Simulation summary

According to r²SCAN+rVV10, a 3-atom Al cluster on bare tetragonal W2N(001), of the β-Mo2N type (lowest form found, unreacted with the surface) (remark: this method missed its lab check; the program warned about an electronic state; the slab's magnetism may be an artefact; the surface is metastable, as it has a lower form) has an energy gain per atom on clustering of isolated adatoms (positive if clustering is favourable) of 0.08 eV, a single-atom removal energy, referenced to an isolated adatom on the surface of 0.35 eV, a formation energy per atom relative to the bulk metal of -0.84 eV and a mean adsorption energy per atom relative to free atoms (positive = exothermic) of 4.58 eV.